Simulation summary

Within r2SCAN+rVV10, an isolated slab with 10 metal-atom layers built from bulk ferroelectric Pca21 ZrO2 in the (111) orientation (P ∥ c, OH⁻(ads) on the P+ face and H⁺(ads) on the P− face, 1 of each per 46 Å² cell) (remark: not checked against measurements) is found to have a polar displacement at the film centre normalised to bulk, projected on the bulk polarisation direction of 103 %, a magnitude of the in-plane cation–anion polar displacement at the film center of 0.237 angstrom and a cation off-centering with respect to the anion sublattice in the middle of the film, toward the positive face of 0.181 angstrom.
Within r2SCAN+rVV10, an isolated slab with 6 metal-atom layers built from bulk ferroelectric Pca21 Hf0.5Zr0.5O2 in the (100) orientation (polar axis c, Hf and Zr in alternate planes, with 1 × (3 O replaced by 2 N) on each face per 26 Å² cell) (remark: not checked against measurements) is found to have a polar displacement at the film centre normalised to bulk, projected on the bulk polarisation direction of 88 %, a magnitude of the in-plane cation–anion polar displacement at the film center of 0.256 angstrom and a cation off-centering with respect to the anion sublattice in the middle of the film, toward the positive face of 0.003 angstrom.
Within r2SCAN+rVV10, an isolated slab with 8 metal-atom layers built from bulk ferroelectric Pca21 HfO2 in the (101) orientation (polar c direction, ε_∥ = -3% (biaxial), each 34 Å² cell carrying 1 extra OH⁻ on its positive surface and 1 extra H⁺ on its negative surface) (remark: not checked against measurements) is found to have a polar displacement at the film centre normalised to bulk, projected on the bulk polarisation direction of 108 %, a magnitude of the in-plane cation–anion polar displacement at the film center of 0.224 angstrom and a cation off-centering with respect to the anion sublattice in the middle of the film, toward the positive face of 0.243 angstrom.
Within r2SCAN+rVV10, an unsupported (0001) nanosheet of 6 cation layers taken from the wurtzite polymorph of AlN (P6_3mc) (2×2 slab, Cl⁻ on the positive side and H⁺ on the negative side, each at a coverage of 3 per 33 Å²) (remark: not checked against measurements) is found to have a polar displacement at the film centre normalised to bulk, projected on the bulk polarisation direction of 104 %, a magnitude of the in-plane cation–anion polar displacement at the film center of 0.000 angstrom and a cation off-centering with respect to the anion sublattice in the middle of the film, toward the positive face of 0.613 angstrom.